Relaxed structures from a DFT study of a Si dangling bond (backed by two Si and one O) near the interface of HfSiO4 on Si(001)

They can include metastable forms and reference structures, such as a clean host or a free molecule. Learned potentials proposed many of the starting structures, and made any amorphous part.

A reaction's end (H5Hf19O88Si123, charge -1), relaxed in r2SCAN:
235
Lattice="10.8885 0 0 0 10.8885 0 -1.2979 0.0441 32.6726" pbc="T T T"
O 1.267 4.015 0.097
O 3.605 6.819 0.124
Si 5.487 10.299 0.094
O 9.235 1.486 0.191
Si 0.262 5.269 0.478
Si 4.863 5.811 0.454
Si 7.403 8.839 0.543
Si 10.329 0.388 0.717
Si 8.056 2.511 0.723
Si 2.589 7.974 0.725
Si 2.337 2.955 0.777
Si 9.329 4.231 1.73
Si 6.493 7.004 1.734
Si 3.88 9.669 1.766
Si 6.473 1.244 1.901
Si 9.149 9.657 1.924
Si 1.064 1.471 2.025
Si 3.907 4.202 1.951
Si 1.117 6.797 2.057
Si 7.916 5.598 3.066
Si 2.511 0.079 3.209
Si 5.273 2.77 3.221
Si 5.158 8.283 3.218
Si 10.57 8.252 3.217
Si 10.608 2.911 3.283
Si 7.904 0.137 3.37
Si 2.539 5.51 3.385
Si 6.6 4.212 4.521
Si 3.838 1.465 4.586
Si 9.218 6.892 4.569
Si 1.115 9.609 4.554
Si 6.53 9.607 4.633
Si 9.295 1.504 4.651
Si 1.113 4.17 4.678
Si 3.868 6.939 4.66
Si -0.213 0.108 5.943
Si 5.248 5.544 5.946
Si 5.166 0.09 5.968
Si 2.469 2.778 5.99
Si 7.915 2.861 5.959
Si 10.602 5.552 5.957
Si 7.885 8.235 5.974
Si 2.454 8.275 5.971
Si 6.548 1.467 7.294
Si 3.854 4.177 7.288
Si 9.272 4.185 7.349
Si 1.086 6.904 7.308
Si 9.285 9.621 7.279
Si 1.12 1.424 7.366
Si 6.558 6.879 7.372
Si 3.812 9.626 7.351
Si 7.909 0.082 8.636
Si 2.466 5.53 8.637
Si 2.467 0.076 8.739
Si -0.26 2.8 8.698
Si 5.197 2.817 8.661
Si 7.916 5.52 8.733
Si 5.173 8.247 8.706
Si -0.265 8.262 8.663
Si 9.237 1.425 10.033
Si 3.861 1.462 10.038
Si 1.133 4.172 10.026
Si 3.792 6.871 10.048
Si 6.568 9.614 10.037
Si 6.534 4.146 10.072
Si 9.282 6.911 10.051
Si 1.087 9.579 10.065
Si -0.302 0.05 11.382
Si 5.211 0.093 11.393
Si 7.866 2.747 11.427
Si 2.516 2.829 11.386
Si -0.232 5.54 11.375
Si 5.156 5.517 11.412
Si 2.438 8.213 11.439
Si 7.907 8.242 11.423
Si 1.125 1.421 12.629
Si 9.268 4.161 12.665
Si 3.853 9.604 12.72
Si 3.848 4.162 12.834
Si 1.086 6.849 12.834
Si 6.514 6.875 12.764
Si 9.249 9.601 12.81
Si 6.509 1.399 12.861
Si -0.211 2.792 13.927
Si 2.455 0.077 14.008
Si 7.865 5.437 14.044
Si 5.185 8.285 14.143
Si 2.479 5.507 14.21
Si -0.31 8.21 14.177
Si 7.865 10.9 14.222
Si 5.163 2.78 14.252
Si 9.341 1.483 15.294
Si 1.07 4.06 15.428
Si 9.097 6.852 15.44
Si 1.168 9.599 15.411
Si 3.678 1.406 15.519
Si 3.872 6.901 15.544
Si 6.617 4.104 15.581
Si 6.537 9.524 15.697
Si -0.115 0.226 16.616
Si -0.497 5.317 16.581
Si 5.632 5.902 16.716
Si 8.368 2.984 16.798
Si 2.745 8.539 16.825
Si 4.902 10.804 16.832
Si 2.025 2.469 16.905
Si 7.329 7.566 16.896
O 9.368 4.221 17.262
O 0.905 1.301 17.407
O 3.858 9.647 17.536
H 9.98 10.36 17.616
O 0.325 6.198 17.668
O 5.352 0.829 18.124
O 8.207 2.04 18.091
H 5.253 5.553 18.108
O 2.084 8.202 18.288
O 2.392 2.995 18.391
O 7.62 7.537 18.513
Hf 0.572 7.162 19.315
O 3.134 0.625 19.622
Si 4.766 0.982 19.618
O -0.337 0.429 19.835
O 9.896 8.543 19.775
Hf 3.186 9.394 19.889
Hf 8.815 1.697 19.952
Hf 1.499 2.076 19.971
O 9.801 5.865 20.001
O -0.138 3.235 20.135
O 4.135 7.706 20.121
O 7.485 0.359 20.293
O 5.072 2.42 20.26
O 4.315 5.012 20.258
O 1.927 6.223 20.314
O 1.253 9.198 20.335
O 8.298 3.616 20.427
Hf 8.226 7.26 20.375
Si -0.249 9.823 20.51
O 5.181 10.506 20.465
Si 9.689 4.364 20.704
Si 3.493 6.332 20.743
Si 4.215 3.591 21.028
O 2.672 3.145 21.101
O 7.596 8.964 21.277
Si 6.603 10.328 21.438
O 7.027 6.191 21.658
O 1.361 0.923 21.879
O 3.142 9.731 22.046
O 9.302 1.635 22.1
O -0.645 9.878 22.07
O 9.917 4.69 22.282
O 3.581 6.51 22.326
O 9.277 7.326 22.355
O 4.87 3.85 22.521
O 6.888 0.538 22.648
O 5.721 9.204 22.583
Si 2.638 0.267 22.711
O 3.811 1.319 22.915
Si 7.993 1.637 23.121
Si 9.633 5.989 23.219
Hf 7.326 7.972 23.201
Hf -0.211 0.37 23.32
Hf 6.516 5.007 23.347
Hf 4.107 8.157 23.296
O 7.304 3.075 23.371
O 5.71 6.93 23.892
O 2.075 7.92 24.04
O 8.224 5.862 24.058
O 1.816 10.861 24.09
Hf 4.551 2.63 24.22
O 0.031 6.108 24.16
O 8.878 0.97 24.352
O 7.809 9.117 24.66
Si 1.306 6.755 24.893
O -0.272 9.994 24.947
O 5.625 1.226 25.035
O 3.985 9.22 25.078
O 5.599 4.319 25.185
O 2.971 3.054 25.32
O 2.389 5.603 25.269
Hf 1.704 9.374 25.704
Hf 8.834 10.293 25.813
Si 2.481 4.304 26.237
O 0.863 7.641 26.17
Si 5.853 1.005 26.602
Si 4.508 9.167 26.613
O 7.407 0.642 26.926
O 5.616 8.031 26.943
O 9.816 1.113 26.965
O 1.023 4.159 26.956
O 5.03 10.611 27.097
Hf 5.674 4.319 27.247
O 1.197 10.575 27.209
O 5.52 2.386 27.333
O 3.104 8.934 27.375
O 8.955 9.133 27.407
O 3.542 4.5 27.471
O 7.602 4.576 27.747
Si 0.185 0.694 27.843
O 1.111 1.913 28.461
Si 5.77 7.538 28.512
O 5.173 6.027 28.585
Hf 8.369 1.031 28.704
Hf 0.583 3.997 28.817
O 9.55 3.112 28.93
O 7.344 7.595 28.904
Si 8.412 8.828 28.897
Si 8.624 4.503 29.005
O -0.95 5.519 29.049
O -0.635 0.202 29.185
O 3.445 0.649 29.18
O 4.858 8.462 29.433
O 7.754 10.2 29.441
O 5.239 3.733 29.579
O 1.593 5.624 29.648
Hf 3.206 9.535 29.559
Si 2.263 1.58 29.681
Hf 3.652 4.95 29.734
O 1.394 8.662 29.717
O 7.152 2.008 29.83
O 2.41 3.206 29.933
O 9.675 8.437 29.874
O 7.704 4.487 30.347
Hf 0.126 6.975 30.352
Si 6.53 3.335 30.487
O 1.459 0.646 30.735
Hf 0.124 10.043 30.793
O 3.456 9.519 31.495
O 3.96 5.383 31.594
O -0.988 6.105 31.723
H 6.681 8.394 31.927
H 4.356 0.746 32.03
O 6.082 3.172 32.017
O 0.446 8.39 32.021
O -1.144 10.752 32.054
H 1.76 2.314 32.358

A reaction's end (H5Hf19O88Si123, charge -1), relaxed in r2SCAN:
235
Lattice="10.8885 0 0 0 10.8885 0 -1.2979 0.0441 32.6726" pbc="T T T"
O 1.123 3.905 0.046
O 9.279 1.46 0.099
Si 4.81 5.837 0.421
Si 5.669 10.231 0.447
Si 0.23 5.221 0.46
Si 8.123 2.503 0.622
Si 7.453 8.624 0.63
Si 10.367 0.38 0.688
Si 2.275 2.916 0.744
Si 2.557 7.96 0.724
Si 6.534 1.201 1.729
Si 9.3 4.199 1.744
Si 6.453 6.867 1.806
H 3.915 1.64 1.861
Si 3.797 4.255 1.857
Si 3.852 9.557 1.856
Si 9.206 9.58 1.873
Si 1.055 1.433 2.051
Si 1.107 6.739 2.05
Si 4.913 2.469 2.85
Si 7.823 5.435 3.123
Si 10.541 8.159 3.216
Si 2.437 10.868 3.244
Si 7.878 0.027 3.279
Si 10.566 2.849 3.283
Si 5.116 8.153 3.277
Si 2.501 5.468 3.393
Si 6.437 3.961 4.418
Si 9.157 6.794 4.543
Si 3.768 1.356 4.596
Si 9.219 1.436 4.614
Si 1.061 9.506 4.57
Si 6.499 9.539 4.612
Si 1.075 4.109 4.673
Si 3.831 6.834 4.717
Si 10.606 0.031 5.916
Si 7.841 2.793 5.924
Si 5.236 5.396 5.91
Si 10.56 5.488 5.95
Si 5.144 0.03 5.961
Si 2.436 2.715 5.983
Si 2.417 8.198 5.993
Si 7.853 8.162 5.955
Si 1.066 1.359 7.335
Si 6.522 1.4 7.293
Si 3.819 4.104 7.29
Si 9.225 4.103 7.318
Si 1.043 6.831 7.316
Si 6.512 6.788 7.33
Si 3.787 9.562 7.343
Si 9.239 9.55 7.274
Si 7.874 0.016 8.636
Si 2.435 5.463 8.636
Si 2.429 0.021 8.714
Si -0.297 2.741 8.68
Si 5.164 2.748 8.658
Si 7.885 5.456 8.705
Si -0.3 8.204 8.661
Si 5.148 8.172 8.685
Si 3.822 1.403 10.031
Si 9.208 1.368 10.023
Si 1.098 4.109 10.018
Si 3.763 6.814 10.039
Si 9.245 6.848 10.038
Si 6.535 9.546 10.028
Si 6.504 4.092 10.057
Si 1.058 9.528 10.052
Si 5.181 0.035 11.38
Si 7.842 2.7 11.413
Si 2.489 2.781 11.382
Si -0.259 5.487 11.365
Si 5.135 5.469 11.402
Si 2.414 8.166 11.427
Si 7.882 8.188 11.417
Si -0.323 10.894 11.374
Si 1.099 1.378 12.628
Si 9.241 4.115 12.659
Si 3.826 9.557 12.716
Si 6.482 1.355 12.844
Si 3.826 4.12 12.826
Si 1.063 6.804 12.821
Si 6.489 6.829 12.762
Si 9.227 9.556 12.799
Si -0.234 2.756 13.925
Si 2.437 0.041 14.003
Si 7.849 5.4 14.042
Si 5.164 8.246 14.139
Si 5.149 2.745 14.242
Si 2.464 5.476 14.202
Si -0.325 8.174 14.166
Si 7.845 10.864 14.21
Si 9.315 1.45 15.294
Si 1.051 4.036 15.418
Si 9.084 6.822 15.435
Si 1.148 9.566 15.406
Si 3.662 1.379 15.508
Si 3.853 6.872 15.55
Si 6.6 4.074 15.578
Si 6.517 9.495 15.687
Si -0.131 0.198 16.611
Si -0.502 5.3 16.584
Si 5.621 5.876 16.717
Si 8.356 2.967 16.795
Si 2.734 8.526 16.824
Si 4.893 10.791 16.827
Si 2.01 2.447 16.889
Si 7.318 7.545 16.891
O 9.36 4.201 17.257
O 0.895 1.278 17.386
O 3.845 9.641 17.538
H 9.977 10.341 17.628
O 0.319 6.177 17.68
O 5.353 0.821 18.114
O 8.202 2.042 18.103
H 5.247 5.525 18.109
O 2.071 8.206 18.29
O 2.375 2.985 18.373
O 7.623 7.538 18.508
Hf 0.577 7.165 19.314
O 3.146 0.644 19.625
Si 4.778 1 19.61
O -0.316 0.452 19.841
O 9.91 8.564 19.776
Hf 3.191 9.415 19.886
Hf 8.835 1.723 19.956
Hf 1.51 2.095 19.977
O 9.804 5.886 20.012
O -0.121 3.263 20.149
O 4.148 7.731 20.098
O 5.085 2.446 20.238
O 7.508 0.386 20.302
O 4.327 5.044 20.26
O 1.938 6.25 20.331
O 1.268 9.218 20.346
O 8.316 3.637 20.45
Hf 8.234 7.29 20.37
Si -0.233 9.843 20.512
O 5.198 10.537 20.474
Si 9.705 4.388 20.724
Si 3.509 6.368 20.743
Si 4.234 3.616 21.017
O 2.693 3.167 21.095
O 7.596 8.99 21.278
Si 6.618 10.365 21.445
O 7.039 6.226 21.661
O 1.383 0.948 21.89
O 9.334 1.661 22.105
O 3.169 9.763 22.054
O -0.63 9.904 22.074
O 9.949 4.73 22.299
O 3.615 6.568 22.324
O 9.29 7.361 22.352
O 4.896 3.878 22.509
O 5.736 9.25 22.61
Si 2.665 0.297 22.718
O 6.913 0.576 22.653
O 3.832 1.357 22.924
Si 8.022 1.673 23.122
Si 9.655 6.035 23.226
Hf 7.343 8.008 23.204
Hf -0.182 0.393 23.321
Hf 6.545 5.04 23.339
Hf 4.126 8.197 23.325
O 7.345 3.118 23.367
O 5.733 6.97 23.905
O 2.08 7.995 24.022
O 8.244 5.903 24.062
O 1.852 10.901 24.106
Hf 4.567 2.683 24.214
O 0.041 6.185 24.182
O 8.906 1.001 24.353
O 7.842 9.15 24.663
Si 1.341 6.82 24.882
O 5.681 1.304 25.015
O -0.236 10.022 24.956
O 5.62 4.383 25.169
O 2.437 5.662 25.207
O 3.983 9.214 25.157
O 3 3.113 25.334
Hf 1.756 9.431 25.736
Hf 8.867 10.328 25.807
Si 2.523 4.394 26.214
O 0.961 7.679 26.201
Si 5.913 1.097 26.582
Si 4.534 9.264 26.689
O 7.452 0.692 26.921
O -1.046 1.179 26.949
O 1.067 4.286 26.942
O 5.661 8.159 27.052
O 5.072 10.724 27.079
Hf 5.711 4.424 27.23
O 1.212 10.642 27.208
O 5.609 2.494 27.295
O 3.591 4.622 27.44
O 8.99 9.172 27.404
O 3.157 9.097 27.505
O 7.634 4.712 27.735
Si 0.219 0.785 27.822
O 1.144 2.023 28.396
O 5.196 6.15 28.64
Si 5.811 7.655 28.615
Hf 8.418 1.103 28.686
Hf 0.606 4.102 28.795
O 9.575 3.204 28.889
Si 8.49 8.89 28.909
Si 8.656 4.6 28.989
O 7.396 7.68 28.988
O 3.557 0.853 29.051
O -0.914 5.608 29.062
O -0.577 0.306 29.183
O 5.26 3.82 29.531
O 7.852 10.268 29.463
Si 2.33 1.702 29.575
O 1.627 5.721 29.645
O 4.918 8.581 29.567
Hf 3.683 5.059 29.711
Hf 3.36 9.791 29.69
O 7.168 2.082 29.765
O -1.071 8.51 29.821
O 2.426 3.316 29.887
O 1.632 8.778 29.939
O 7.729 4.554 30.327
Si 6.551 3.405 30.428
Hf 0.196 7.029 30.433
O 1.604 0.665 30.597
Hf 0.206 10.112 30.753
O 3.985 5.418 31.583
O 3.873 10.248 31.563
O -0.945 6.112 31.728
H 6.59 8.236 31.944
O 6.113 3.191 31.955
O -1.027 10.824 32.037
O 0.378 8.457 32.069
H 1.661 2.283 32.297
O 2.295 6.931 32.662

A reaction's end (H5Hf19O88Si123, charge -1), relaxed in r2SCAN:
235
Lattice="10.8885 0 0 0 10.8885 0 -1.2979 0.0441 32.6726" pbc="T T T"
O 9.245 1.451 0.154
Si 0.211 5.211 0.432
Si 4.778 5.923 0.355
Si 5.637 10.222 0.458
Si 8.105 2.519 0.649
Si 7.451 8.644 0.641
Si 10.354 0.373 0.702
Si 2.181 2.93 0.676
Si 2.542 7.992 0.698
Si 9.307 4.206 1.746
Si 3.588 4.434 1.707
Si 6.548 1.173 1.775
Si 6.43 6.88 1.796
Si 3.839 9.554 1.869
Si 9.22 9.565 1.889
Si 1.131 6.706 2.018
Si 1.054 1.439 2.055
H 4.651 3.421 2.377
Si 7.863 5.491 3.092
Si 2.47 0.012 3.236
Si 10.576 8.161 3.182
Si 7.896 0.005 3.298
Si 10.578 2.864 3.292
Si 5.12 8.161 3.288
Si 5.455 2.381 3.414
Si 2.477 5.483 3.424
Si 9.235 1.43 4.617
Si 6.609 4.079 4.555
Si 9.198 6.819 4.552
Si 1.084 9.518 4.561
Si 6.509 9.535 4.633
Si 3.801 1.321 4.658
Si 1.082 4.107 4.698
Si 3.833 6.841 4.723
Si 10.631 0.025 5.91
Si 5.219 5.423 5.944
Si 2.447 2.713 5.988
Si 7.905 2.767 5.991
Si 10.574 5.491 5.959
Si 2.427 8.211 5.994
Si 7.877 8.159 5.957
Si 5.155 10.883 6.007
Si 1.093 1.34 7.339
Si 6.532 1.384 7.318
Si 3.83 4.09 7.307
Si 1.061 6.833 7.317
Si 6.551 6.783 7.344
Si 9.262 9.548 7.277
Si 9.269 4.107 7.36
Si 3.804 9.533 7.381
Si 2.45 5.46 8.633
Si 7.896 10.895 8.64
Si -0.253 2.724 8.692
Si 5.185 2.737 8.672
Si 7.906 5.45 8.723
Si 5.172 8.14 8.701
Si -0.282 8.199 8.662
Si 2.445 10.898 8.725
Si 3.836 1.393 10.038
Si 9.229 1.361 10.025
Si 1.126 4.105 10.026
Si 9.264 6.848 10.046
Si 6.554 9.535 10.03
Si 6.521 4.085 10.068
Si 3.781 6.793 10.051
Si 1.072 9.52 10.059
Si 5.198 0.027 11.377
Si 7.859 2.689 11.412
Si 2.507 2.775 11.387
Si -0.241 5.481 11.364
Si 5.15 5.458 11.412
Si 2.43 8.155 11.424
Si 7.897 8.181 11.421
Si -0.308 10.885 11.376
Si 1.115 1.37 12.627
Si 9.257 4.108 12.656
Si 3.841 9.548 12.713
Si 6.5 1.343 12.844
Si 3.843 4.109 12.834
Si 1.08 6.795 12.821
Si 6.504 6.823 12.765
Si 9.242 9.549 12.803
Si -0.218 2.749 13.918
Si 2.451 0.032 13.995
Si 7.866 5.394 14.035
Si 5.176 8.237 14.135
Si 5.166 2.731 14.239
Si 2.479 5.467 14.199
Si -0.31 8.165 14.163
Si 7.86 10.856 14.21
Si 9.33 1.445 15.29
Si 1.063 4.029 15.411
Si 9.097 6.814 15.431
Si 1.162 9.562 15.4
Si 3.672 1.369 15.502
Si 3.865 6.865 15.547
Si 6.614 4.067 15.568
Si 6.527 9.487 15.683
Si -0.116 0.195 16.605
Si -0.492 5.29 16.578
Si 5.633 5.866 16.708
Si 8.365 2.963 16.784
Si 2.744 8.519 16.816
Si 4.902 10.783 16.822
Si 2.021 2.442 16.879
Si 7.326 7.536 16.88
O 9.373 4.191 17.255
O 0.908 1.273 17.392
O 3.852 9.634 17.541
H 9.993 10.332 17.621
O 0.327 6.165 17.678
O 5.355 0.818 18.11
O 8.199 2.04 18.095
H 5.264 5.509 18.101
O 2.077 8.2 18.284
O 2.384 2.987 18.364
O 7.625 7.535 18.501
Hf 0.575 7.165 19.304
O 3.143 0.643 19.617
Si 4.775 1.001 19.602
O -0.324 0.455 19.833
O 9.906 8.563 19.77
Hf 8.828 1.726 19.945
Hf 3.188 9.413 19.865
Hf 1.504 2.093 19.953
O 9.8 5.888 20.007
O -0.126 3.263 20.14
O 4.145 7.733 20.103
O 5.079 2.447 20.23
O 7.503 0.388 20.298
O 4.316 5.047 20.255
O 1.93 6.256 20.334
O 1.264 9.226 20.33
O 8.311 3.64 20.445
Hf 8.232 7.293 20.36
Si -0.237 9.846 20.501
O 5.193 10.539 20.47
Si 9.702 4.389 20.716
Si 3.501 6.37 20.743
Si 4.223 3.616 21.005
O 2.684 3.162 21.082
O 7.587 8.991 21.271
Si 6.611 10.367 21.438
O 7.031 6.227 21.655
O 1.373 0.949 21.879
O 3.16 9.762 22.048
O 9.326 1.664 22.1
O -0.635 9.904 22.064
O 9.946 4.732 22.293
O 3.609 6.569 22.325
O 9.281 7.363 22.35
O 4.884 3.88 22.499
O 6.902 0.579 22.648
O 5.727 9.252 22.608
Si 2.653 0.296 22.706
O 3.819 1.355 22.919
Si 8.011 1.678 23.113
Si 9.645 6.035 23.22
Hf 7.333 8.009 23.195
Hf -0.194 0.398 23.306
Hf 6.535 5.044 23.322
Hf 4.115 8.202 23.319
O 7.334 3.122 23.357
O 5.724 6.973 23.9
O 2.065 7.999 24.016
O 8.235 5.898 24.055
O 1.838 10.903 24.096
Hf 4.55 2.688 24.198
O 0.029 6.185 24.182
O 8.893 1.005 24.345
O 7.832 9.15 24.657
Si 1.328 6.825 24.878
O -0.248 10.027 24.948
O 5.669 1.321 25.011
O 5.608 4.387 25.163
O 2.427 5.67 25.207
O 3.96 9.218 25.16
O 2.985 3.118 25.326
Hf 1.734 9.439 25.724
Hf 8.852 10.333 25.794
Si 2.51 4.397 26.206
O 0.949 7.685 26.197
Si 5.9 1.109 26.575
Si 4.511 9.281 26.689
O 7.435 0.691 26.915
O -1.066 1.195 26.939
O 1.056 4.293 26.939
O 5.645 8.184 27.057
O 5.043 10.745 27.072
Hf 5.705 4.433 27.21
O 1.193 10.652 27.2
O 5.613 2.504 27.302
O 3.581 4.619 27.433
O 8.973 9.178 27.396
O 3.141 9.111 27.517
O 7.62 4.726 27.736
Si 0.199 0.797 27.81
O 1.127 2.031 28.39
O 5.183 6.155 28.621
Si 5.792 7.664 28.613
Hf 8.398 1.117 28.676
Hf 0.587 4.113 28.79
O 9.556 3.217 28.885
Si 8.469 8.902 28.899
Si 8.639 4.612 28.992
O 7.376 7.691 28.989
O 3.534 0.854 29.059
O -0.931 5.622 29.062
O -0.599 0.32 29.171
O 5.245 3.824 29.546
O 7.834 10.28 29.454
Si 2.307 1.709 29.572
O 1.611 5.733 29.634
O 4.894 8.576 29.578
Hf 3.671 5.063 29.682
Hf 3.339 9.792 29.692
O 7.161 2.088 29.782
O -1.091 8.524 29.813
O 2.406 3.323 29.885
O 1.604 8.792 29.945
O 7.713 4.564 30.333
Si 6.538 3.41 30.44
Hf 0.186 7.05 30.418
O 1.575 0.682 30.601
Hf 0.172 10.132 30.746
O 3.978 5.455 31.55
O 3.852 10.267 31.573
O -0.945 6.126 31.722
H 6.567 8.273 31.942
O 6.104 3.193 31.972
O -1.054 10.867 32.027
O 0.323 8.491 32.075
H 1.658 2.281 32.299
O -0.302 3.878 32.62
O 2.357 7.099 32.563

A reaction's end (H5Hf19O88Si123, charge -1), relaxed in r2SCAN:
235
Lattice="10.8885 0 0 0 10.8885 0 -1.2979 0.0441 32.6726" pbc="T T T"
O 1.121 3.936 0.049
O 3.576 6.791 0.071
O 9.259 1.435 0.152
Si 2.316 2.77 0.374
Si 0.232 5.233 0.451
Si 4.789 5.719 0.458
Si 5.642 10.219 0.463
Si 8.122 2.509 0.644
Si 7.439 8.623 0.643
Si 10.382 0.368 0.708
Si 2.556 7.913 0.738
Si 9.325 4.195 1.749
Si 6.488 1.231 1.76
Si 3.738 4.041 1.806
Si 6.428 6.848 1.795
Si 3.844 9.524 1.859
Si 9.201 9.573 1.876
Si 1.114 1.488 1.969
Si 1.099 6.719 2.064
Si 5.159 2.687 3.102
Si 7.87 5.483 3.095
Si 2.447 0.015 3.194
Si 10.557 8.172 3.219
Si 7.862 0.022 3.275
Si 10.601 2.832 3.261
Si 2.519 5.391 3.341
Si 5.122 8.141 3.283
Si 6.534 4.07 4.475
Si 1.083 9.533 4.549
Si 3.804 1.378 4.551
Si 9.233 1.432 4.583
Si 9.185 6.814 4.559
Si 6.501 9.53 4.614
Si 1.081 4.099 4.663
Si 3.804 6.808 4.675
Si 5.14 0.023 5.946
Si 10.612 0.034 5.903
Si 7.866 2.762 5.932
Si 5.206 5.421 5.927
Si 10.576 5.482 5.946
Si 2.443 2.705 5.962
Si 2.42 8.194 5.966
Si 7.862 8.166 5.96
Si 1.074 1.354 7.324
Si 6.513 1.391 7.29
Si 3.816 4.087 7.289
Si 9.231 4.108 7.316
Si 1.05 6.835 7.306
Si 6.523 6.792 7.333
Si 3.784 9.555 7.328
Si 9.251 9.553 7.271
Si 7.879 0.014 8.63
Si 2.438 5.462 8.628
Si 2.429 0.013 8.706
Si -0.29 2.736 8.67
Si 5.167 2.744 8.661
Si 7.888 5.452 8.707
Si -0.295 8.201 8.657
Si 5.148 8.173 8.678
Si 3.82 1.396 10.025
Si 9.212 1.367 10.016
Si 1.1 4.108 10.01
Si 3.767 6.811 10.033
Si 9.25 6.847 10.036
Si 6.538 9.544 10.022
Si 6.507 4.089 10.058
Si 1.061 9.523 10.051
Si 5.182 0.031 11.375
Si 7.847 2.697 11.411
Si 2.489 2.777 11.376
Si -0.256 5.484 11.362
Si 5.137 5.467 11.4
Si 2.418 8.162 11.424
Si 7.884 8.186 11.413
Si -0.321 10.891 11.37
Si 1.101 1.376 12.625
Si 9.245 4.112 12.657
Si 3.828 9.553 12.713
Si 6.485 1.35 12.839
Si 3.826 4.118 12.821
Si 1.066 6.8 12.819
Si 6.492 6.828 12.76
Si 9.229 9.554 12.795
Si -0.231 2.754 13.925
Si 2.439 0.038 14.001
Si 7.852 5.398 14.04
Si 5.167 8.243 14.139
Si 5.151 2.743 14.236
Si 2.467 5.473 14.201
Si -0.323 8.17 14.162
Si 7.846 10.861 14.207
Si 9.315 1.447 15.291
Si 1.054 4.034 15.418
Si 9.086 6.82 15.433
Si 1.15 9.561 15.401
Si 3.665 1.377 15.505
Si 3.855 6.87 15.55
Si 6.603 4.071 15.575
Si 6.52 9.493 15.686
Si -0.131 0.192 16.604
Si -0.499 5.3 16.584
Si 5.623 5.873 16.714
Si 8.359 2.964 16.795
Si 2.735 8.526 16.825
Si 4.896 10.789 16.825
Si 2.011 2.442 16.889
Si 7.321 7.542 16.892
O 9.362 4.2 17.252
O 0.897 1.271 17.373
O 3.847 9.64 17.531
H 9.979 10.336 17.624
O 0.321 6.178 17.678
O 5.355 0.819 18.113
O 8.208 2.04 18.103
H 5.249 5.518 18.105
O 2.069 8.21 18.289
O 2.373 2.977 18.374
O 7.628 7.536 18.507
Hf 0.579 7.165 19.316
O 3.149 0.643 19.624
Si 4.782 0.999 19.61
O -0.31 0.45 19.842
O 9.913 8.565 19.776
Hf 3.193 9.416 19.898
Hf 8.839 1.72 19.96
Hf 1.515 2.096 19.988
O 9.808 5.885 20.011
O 4.152 7.731 20.091
O 5.089 2.446 20.234
O -0.115 3.264 20.152
O 7.509 0.386 20.302
O 4.332 5.044 20.257
O 1.943 6.25 20.327
O 8.321 3.636 20.447
Hf 8.236 7.29 20.374
O 1.27 9.214 20.351
Si -0.23 9.842 20.516
O 5.201 10.538 20.476
Si 9.709 4.388 20.724
Si 3.514 6.368 20.741
Si 4.243 3.618 21.017
O 2.701 3.169 21.098
O 7.6 8.991 21.279
Si 6.621 10.365 21.449
O 7.044 6.225 21.66
O 1.389 0.947 21.894
O 9.339 1.659 22.105
O 3.172 9.763 22.057
O -0.627 9.904 22.076
O 9.952 4.732 22.299
O 3.621 6.571 22.32
O 9.294 7.362 22.349
O 4.905 3.879 22.507
O 5.739 9.252 22.612
Si 2.67 0.298 22.725
O 6.919 0.578 22.654
O 3.838 1.356 22.925
Si 8.029 1.674 23.126
Si 9.659 6.038 23.226
Hf 7.349 8.01 23.208
Hf -0.178 0.39 23.329
Hf 6.551 5.039 23.344
Hf 4.132 8.196 23.331
O 7.358 3.122 23.365
O 5.738 6.972 23.906
O 2.086 7.992 24.025
O 8.249 5.909 24.062
O 1.856 10.901 24.113
Hf 4.571 2.687 24.215
O 0.044 6.188 24.181
O 8.914 1.002 24.356
O 7.849 9.155 24.662
Si 1.347 6.817 24.883
O 5.693 1.316 25.014
O -0.232 10.02 24.959
O 5.626 4.384 25.166
O 2.437 5.654 25.203
O 3.988 9.213 25.158
O 3.006 3.109 25.336
Hf 1.759 9.427 25.747
Hf 8.873 10.328 25.818
Si 2.53 4.39 26.216
O 0.967 7.673 26.203
Si 5.922 1.104 26.581
Si 4.539 9.268 26.689
O 7.459 0.697 26.922
O 1.078 4.274 26.948
O -1.042 1.167 26.962
O 5.661 8.16 27.056
O 5.08 10.728 27.066
Hf 5.717 4.43 27.234
O 1.19 10.607 27.235
O 5.62 2.499 27.3
O 3.604 4.629 27.431
O 8.983 9.166 27.41
O 3.158 9.106 27.5
O 7.642 4.723 27.727
Si 0.215 0.769 27.847
O 1.147 2.002 28.408
O 5.197 6.151 28.646
Si 5.802 7.659 28.622
Hf 8.415 1.108 28.694
Hf 0.617 4.086 28.801
O 9.576 3.207 28.878
Si 8.479 8.894 28.916
O 3.582 0.848 29.042
Si 8.667 4.608 28.978
O 7.385 7.685 29.001
O -0.902 5.612 29.054
O -0.591 0.31 29.208
O 5.278 3.826 29.54
O 7.836 10.272 29.459
Si 2.354 1.692 29.579
O 4.898 8.584 29.564
Hf 3.685 5.055 29.719
O 1.629 5.713 29.653
Hf 3.332 9.794 29.693
O 7.181 2.089 29.79
O 2.444 3.32 29.83
O -1.083 8.514 29.83
O 1.614 8.748 29.926
O 7.745 4.572 30.319
Si 6.572 3.424 30.436
Hf 0.191 7.022 30.416
O 1.642 0.589 30.55
Hf 0.198 10.095 30.765
H 4.068 1.956 31.576
O 3.974 5.375 31.599
O 3.87 10.211 31.577
O -0.965 6.139 31.729
H 3.422 2.152 31.903
H 6.557 8.267 31.942
O 6.159 3.226 31.972
O -1.064 10.78 32.038
O 0.417 8.435 32.073
